First-principles data

| Crystal | Space group | Theory | Lowest optical phonon frequency at Γ (imaginary shown as negative) [cm⁻¹] |
|---|---|---|---|
| orthorhombic YRuIr | Imma, orthorhombic | HSE | 33.38 |